Calculated properties

r²SCAN+rVV10 run on TlRb2Cs3Br6 (space group C2/m) finished: mean electron effective mass = 0.70 electron masses
DFT-r2SCAN run on RhInMgO4 (space group P4122) finished: mean electron effective mass = 0.46 electron masses
r²SCAN+U run on TiMnO3 (space group C2/m) finished: mean electron effective mass = 2.30 electron masses
r²SCAN+rVV10 run on CdO2H2 (space group P-3m1) finished: mean electron effective mass = 0.34 electron masses
r²SCAN+U run on double perovskite WFeLaNaO6 finished: mean electron effective mass = 13.00 electron masses
DFT-r2SCAN run on Ca2B8O15H2 (space group P-1) finished: mean electron effective mass = 0.66 electron masses
DFT-r2SCAN run on NiFeZr2Sb2 (space group R3m) finished: mean electron effective mass = 1.20 electron masses
DFT-r2SCAN run on PtSr4O6 (space group R-3c) finished: mean electron effective mass = 3.30 electron masses
DFT-r2SCAN run on PdSiF6 (space group R-3) finished: mean electron effective mass = 16.00 electron masses
r²SCAN+U run on WCrLaO6 (space group P-31c) finished: mean electron effective mass = 4.50 electron masses
DFT-r2SCAN run on AgZn(SeO4)2 (space group C2/m) finished: mean electron effective mass = 3.90 electron masses
DFT-r2SCAN run on Cr5FrS8 (space group C2/m) finished: mean electron effective mass = 1.40 electron masses
DFT-r2SCAN run on Cd2Na2PoO6 (space group C2/m) finished: mean electron effective mass = 0.44 electron masses
DFT-r2SCAN run on Cs3BiP2O8 (space group P-3m1) finished: mean electron effective mass = 0.61 electron masses
r²SCAN+U run on Bi2CoTiO6 (space group R3) finished: mean electron effective mass = 1.50 electron masses
DFT-r2SCAN run on GaH2P3O10 (space group P21/c) finished: mean electron effective mass = 0.55 electron masses
DFT-r2SCAN run on Na2GeTeO6 (space group P-31c) finished: mean electron effective mass = 0.48 electron masses
r²SCAN+U run on MnZrB2O6 (space group R-3) finished: mean electron effective mass = 4.00 electron masses
DFT-r2SCAN run on Bi25GaO39 (space group P1) finished: mean electron effective mass = 0.94 electron masses
DFT-r2SCAN run on NdS2H2Cl (space group P21/m) finished: mean electron effective mass = 0.72 electron masses
r²SCAN+rVV10 run on C15H15N5O2 (space group P-1) finished: mean electron effective mass = 10.00 electron masses
r²SCAN+rVV10 run on CsMgPuS3 (space group Cmcm) finished: mean electron effective mass = 17.00 electron masses
r²SCAN+rVV10 run on HgZnTe2 (space group P-4m2) finished: mean electron effective mass = 0.06 electron masses
DFT-r2SCAN run on MoKSbO6 (space group Ima2) finished: mean electron effective mass = 6.70 electron masses
r²SCAN+rVV10 run on SrCaPo2 (space group R-3m) finished: mean electron effective mass = 0.36 electron masses
r²SCAN+rVV10 run on C16H8O3 (space group P-1) finished: mean electron effective mass = 4.10 electron masses
r²SCAN+rVV10 run on Tl2Rb2Se3 (space group C2/m) finished: mean electron effective mass = 0.58 electron masses
DFT-r2SCAN run on PbOsP2O8 (space group C2/m) finished: mean electron effective mass = 6.40 electron masses
DFT-r2SCAN run on CaLuF5 (space group C2/c) finished: mean electron effective mass = 0.75 electron masses
r²SCAN+rVV10 run on C12H20N2O2 (space group P-1) finished: mean electron effective mass = 13.00 electron masses
r²SCAN+rVV10 run on C14H21N3OS (space group P-1) finished: mean electron effective mass = 4.60 electron masses
r²SCAN+rVV10 run on Zr6FeCl14 (space group Cmce) finished: mean electron effective mass = 24.00 electron masses